Simulation summary

MoO5Zr [P-1] by r2SCAN+rVV10 → computed least direct gap 2.79 eV
Co4Fe6GeO16Zn [Cm] by r2SCAN → formation energy -1.52 eV per atom
chalcopyrite CdSb2Sn by HSE06 → computed band gap 0.18 eV
B2O5Si [P212121] by HSE06 → computed least direct gap 8.36 eV
(001) CrN3Th2 surface [Immm] by PBEsol → surface energy 1.45 J/m²
Pd2V [Immm], double counting: fixed, bands: r2scan, kelvin: 600 by r2SCAN+DMFT at 600 K with a fixed double counting, paramagnetic → paramagnet's gap by DMFT 0.0 eV, mass enhancement by DMFT 1.40, paramagnet's largest lasting local moment along one axis by DMFT 0.50 μB, largest instantaneous local moment along one axis by DMFT 2.03 μB
B2C2Cr [Pnnm] by r2SCAN → bulk modulus 202 GPa
BGaNa2O4 [P-1] by r2SCAN → formation energy -2.19 eV per atom
Co3Ni3P2S [P-62m] by r2SCAN → density 7.76 g/cm³, energy above competing phases 199 meV/atom, cohesive energy 4.47 eV/atom, states at Fermi level 0.26 per eV per atom
Ga2MnSi3 [P-4m2] by r2SCAN → computed band gap 0.00 eV
N3Sc2V [P-3m1] by r2SCAN → net magnetic moment 0.00 μB per atom
Li3MnO4 [Pmn21] by r2SCAN+U (remark: the magnetic order is undecided) → net magnetic moment 0.25 μB per atom
BO6Sn2V [P21] by r2SCAN+rVV10 → volume 13.1 Å³ per atom
GeTi [Pnma] by r2SCAN → density 6.28 g/cm³, cohesive energy 4.91 eV/atom, states at Fermi level 0.218 per eV per atom [measured: GeTi (orthorhombic, Pmm2): density 5.86 g/cm³]
InMn [P4/mmm] by r2SCAN → density 7.71 g/cm³, cohesive energy 2.84 eV/atom, states at Fermi level 0.623 per eV per atom
Al2Ge [Cmcm] by r2SCAN → density 3.73 g/cm³, energy above competing phases 30 meV/atom, cohesive energy 3.66 eV/atom, states at Fermi level 0.28 per eV per atom
BiGaSiO5 [C2/c], no spin by r2SCAN → volume 11.7 Å³ per atom
hollandite-type Cr4KO8 by r2SCAN → net magnetic moment 0.69 μB per atom [measured: saturation moment per atom 0.68 μB]
Ni2CuC2 [P-3m1] by r2SCAN → formation energy 0.70 eV per atom
N6P3Ti [C2/c] by r2SCAN+rVV10 → formation energy -0.71 eV per atom
Pt2ScTi [I4/mmm] by r2SCAN → volume 16.7 Å³ per atom
Y5C2As4 [C2/m] by r2SCAN+rVV10 → formation energy -1.39 eV per atom
(20-21) Mn3TiVZr surface [P-3m1] by r2SCAN → surface energy 2.06 J/m²
Cr2O6Ti [P21] by r2SCAN+U → bulk modulus 233 GPa
ZrMnP2S [I4/mmm] by r2SCAN+rVV10 → largest atomic moment 3.62 μB, magnetisation 0.00 T, size of the spin polarisation at Fermi level 0.00 %, lead of parallel spins over the best other order -87 meV per magnetic atom
(201) LiNO3Si2 surface [Pc] by r2SCAN → surface energy 1.43 J/m²
AsMn2Ni2Sb [I-42d] by r2SCAN → formation energy -0.38 eV per atom
antiperovskite CCo3Mg by r2SCAN → bulk modulus 182 GPa
BErH6 [P21/m] by r2SCAN+rVV10 → density 4.86 g/cm³, energy above competing phases 52 meV/atom
SrRu2SiBi2 [P4mm] by r2SCAN → formation energy -0.26 eV per atom
InLa2NiO6 [P21/c] by r2SCAN → volume 12.9 Å³ per atom
Mg7Mn5O16V4 [P-4m2] by r2SCAN+U → net magnetic moment 0.41 μB per atom